Simulation summary

Within DFT (PBEsol), Ga2AlP3 in C2221 is found to have a softest optical mode frequency at q = 0 (negative if unstable) of 94.28 cm⁻¹, an orientation-averaged phonon thermal conductivity at 300 K of 41.99 W m⁻¹ K⁻¹ and an isotopically pure lattice thermal conductivity κ_pure at 300 K, averaged over x, y and z of 42.78 W m⁻¹ K⁻¹.